Computed values

According to DFT-r2SCAN, Y2IrAuC [P4/mmm] has an electrons per atom (filled shells, Y 4d) of 2.0, a band centre from the Fermi level (filled shells, Y 4d) of -2.98 eV, an electrons per atom (filled shells, Ir 5d) of 7.6, a band centre from the Fermi level (filled shells, Ir 5d) of -3.32 eV, an electrons per atom (filled shells, Au 5d) of 9.6 and a band centre from the Fermi level (filled shells, Au 5d) of -4.80 eV.
At the DFT-r2SCAN level, Ru2Ir [Pnma] shows an electrons per atom (filled shells, Ru 4d) of 7.2, a band centre from the Fermi level (filled shells, Ru 4d) of -3.45 eV, an electrons per atom (filled shells, Ir 5d) of 7.8 and a band centre from the Fermi level (filled shells, Ir 5d) of -4.11 eV.
According to r2SCAN+rVV10, NaBiMnSe3 [P21/m] has an electrons per atom (filled shells, Bi 6s) of 2.0, a band centre from the valence band top (filled shells, Bi 6s) of -10.23 eV, an electrons per atom (filled shells, Bi 6p) of 2.3, an electrons per atom (filled shells, Mn 3d) of 5.4, a band centre from the valence band top (filled shells, Mn 3d) of -2.61 eV and an electrons per atom (filled shells, Se 4p) of 4.8.
At the r2SCAN+U level, Mg30FeCrO32 [Pmmm] shows an electrons per atom (filled shells, Fe 3d) of 6.2, a band centre from the valence band top (filled shells, Fe 3d) of -5.18 eV, an electrons per atom (filled shells, Cr 3d) of 4.5, a band centre from the valence band top (filled shells, Cr 3d) of -2.73 eV, an electrons per atom (filled shells, O 2p) of 5.5 and a band centre from the valence band top (filled shells, O 2p) of -5.68 eV.
According to DFT-r2SCAN, ScHf5Ir6 [Immm] has an electrons per atom (filled shells, Sc 3d) of 1.9, a band centre from the Fermi level (filled shells, Sc 3d) of -2.70 eV, an electrons per atom (filled shells, Hf 5d) of 3.0, a band centre from the Fermi level (filled shells, Hf 5d) of -3.59 eV, an electrons per atom (filled shells, Ir 5d) of 7.9 and a band centre from the Fermi level (filled shells, Ir 5d) of -3.56 eV.
According to r2SCAN+rVV10, PbPtBr6 [C2/c] has an electrons per atom (filled shells, Pb 6s) of 2.0, a band centre from the valence band top (filled shells, Pb 6s) of -6.56 eV, an electrons per atom (filled shells, Pb 6p) of 1.3, an electrons per atom (filled shells, Pt 5d) of 8.3, a band centre from the valence band top (filled shells, Pt 5d) of -3.37 eV and an electrons per atom (filled shells, Br 4p) of 5.3.
At the DFT-r2SCAN level, La2AuGa10 [I4/mmm] shows an electrons per atom (filled shells, La 5d) of 2.0, a band centre from the Fermi level (filled shells, La 5d) of -3.00 eV, an electrons per atom (filled shells, La 4f) of 0.2, a band centre from the Fermi level (filled shells, La 4f) of -1.47 eV, an electrons per atom (filled shells, Au 5d) of 9.4 and a band centre from the Fermi level (filled shells, Au 5d) of -6.09 eV.
According to DFT-r2SCAN, TaIr4Al3 [P4/mmm] has an electrons per atom (filled shells, Ta 5d) of 3.9, a band centre from the Fermi level (filled shells, Ta 5d) of -2.93 eV, an electrons per atom (filled shells, Ir 5d) of 8.1, a band centre from the Fermi level (filled shells, Ir 5d) of -3.64 eV, an electrons per atom (filled shells, Al 3p) of 2.2 and a band centre from the Fermi level (filled shells, Al 3p) of -5.19 eV.
According to DFT-r2SCAN, Zr4AuAlN2 [P-6m2] has an electrons per atom (filled shells, N 2p) of 4.0 and a band centre from the Fermi level (filled shells, N 2p) of -5.16 eV.
According to DFT-r2SCAN, Sr2Au4In2Ga [I4/mmm] has an electrons per atom (filled shells, Au 5d) of 9.7, a band centre from the Fermi level (filled shells, Au 5d) of -4.72 eV, an electrons per atom (filled shells, In 5s) of 1.4, a band centre from the Fermi level (filled shells, In 5s) of -5.36 eV, an electrons per atom (filled shells, In 5p) of 2.4 and a band centre from the Fermi level (filled shells, In 5p) of -3.01 eV.
According to r2SCAN+rVV10, TlPdUSe3 [Cmcm] has an electrons per atom (filled shells, Tl 6s) of 1.9, a band centre from the valence band top (filled shells, Tl 6s) of -4.80 eV, an electrons per atom (filled shells, Tl 6p) of 1.0, an electrons per atom (filled shells, Pd 4d) of 9.2, a band centre from the valence band top (filled shells, Pd 4d) of -2.38 eV and an electrons per atom (filled shells, U 6d) of 2.6.
At the DFT-r2SCAN level, TaH2 [Fm-3m] shows an electrons per atom (filled shells, Ta 5d) of 4.3, a band centre from the Fermi level (filled shells, Ta 5d) of -3.79 eV, an electrons per atom (filled shells, H 1s) of 1.0 and a band centre from the Fermi level (filled shells, H 1s) of -8.04 eV.